Simulation summary

Crystal & Space group & Method & Directionally averaged lattice thermal conductivity κL at room temperature [W m⁻¹ K⁻¹] & Lattice thermal conductivity perpendicular to the c axis at room temperature [W m⁻¹ K⁻¹] & Mean phonon thermal conductivity κph at room temperature, excluding phonon-isotope scattering [W m⁻¹ K⁻¹] \\
\hline
tetragonal Al3NAs2 & I-4m2 & PET-OMAD-S (machine-learned potential) & 15.39 & 17.50 & 15.39 \\